Calculated properties

- W3ZrFr2O12 (No. 5), Zr vacancy: r2SCAN with HSE06 band edges E(3+/+) - E_VBM 1.87 eV, E_CBM - E(3+/+) 2.52 eV, E(+/0) - E_VBM 1.96 eV, donor ionization energy (+/0) 2.42 eV, acceptor ionization energy (0/-) 1.99 eV, E_CBM - E(0/-) 2.40 eV
- IrCoCa2 (No. 160): r2SCAN+rVV10 overall nucleus-to-nucleus thickness of the 2D sheet 3.71 Å, lattice strain on going from bulk to free-standing monolayer 0.9 %, interlayer d-spacing of the bulk 7.42 Å, closest interlayer contact distance 4.23 Å
- PtNiCa2O6(001) surface (No. 12), a half layer of Ni termination above O, from the bulk band edges: r2SCAN meta-GGA valence band maximum below the vacuum level 4.98 eV
- Cu2Ga2Te3S (C2), Si on Ga's site, in the growth that favours it most: r2SCAN+rVV10 with HSE06 band edges energy of formation for net charge +1 with the electron chemical potential at the VBM 0.24 eV, energy of formation for net charge 0 with the electron chemical potential at the VBM 1.50 eV, energy of formation for net charge -1 with the electron chemical potential at the VBM 2.79 eV